DFT (r2SCAN) predicts that the (331) surface of MgRuSb [F-43m] has a specific surface energy of 1.1 J m⁻². DFT (r2SCAN) gives the (010) surface of ZnAl2GeN4 [Pmn21] a specific surface energy of 2.0 J m⁻². DFT (r2SCAN) gives Ag8Cu8Al15TcS32 [P-4] an atomic volume of 20 Å³ per atom. the study of adsorption in HSE06+D4 (starting from r2SCAN+rVV10's structures) gives orthorhombic Nb6I13F (010) [C222_1] an E_ads of CO (HSE06+D4) of -0.87 eV.